Formula  System  Theory  Remark  Result
thermal ALD of NiSi on Ni/Si-terminated NiSi(010) (axes b < a < c) from NiCp2, then SiH2I2  doses: 10 Pa for 2 s then 100 Pa for 10 s, with 5 s purges  a mean-field microkinetic model on rev-vdW-DF2 (worse than guessing on published processes)  this model missed its lab check; growth from the precursor alone may be false; the model has no sink for the precursor's carbon, so any that stays limits growth; some by-products' volatility is assumed; no growth of NiSi, with solid C favoured; that may be false, as this functional puts deposition too far uphill; not yet steady  net Ni gain per ALD cycle at a substrate temperature of 300 °C 0.065 atoms/nm²; net Si gain per ALD cycle at a substrate temperature of 300 °C 0.13 atoms/nm²
thermal NiCp(NO)/NH3/H2 ALD of Ni on Ni(111)  doses: 10 Pa for 2 s then 100 Pa for 10 s then 100 Pa for 10 s, with 5 s purges  a mean-field microkinetic model on r2SCAN+rVV10//rev-vdW-DF2 (worse than guessing on published processes)  this model missed its lab check; the model has no sink for the precursor's carbon, so any that stays limits growth; no growth of Ni, with solid NiO favoured; that may be false, as this functional puts deposition too far uphill  net Ni gain per ALD cycle at a substrate temperature of 100 °C 0.00 atoms/nm²